DFT results

HSE06 gives the (100) surface plane of Mg2SiSe4 (Pnma) (Mg termination above 2 Se, from the bulk band edges) an electron affinity (EA) of 3.9 eV. HSE06 predicts that the (001) surface of SrV4O9 (P4/n) (ending in Sr over 4 O and 4 V, from the bulk band edges) has an electron affinity (EA) of 0.7 eV. HSE06 predicts that the (001) surface plane of CuZn2AlS4 (I-42m) (half a layer of Zn termination above 2 S, from the bulk band edges) has an electron affinity (EA) of 2.7 eV. HSE06 gives the (041) surface plane of TlFe2S2 (Cmcm) (S termination above 2 Fe, from the bulk band edges) an electron affinity (EA) of 3.4 eV.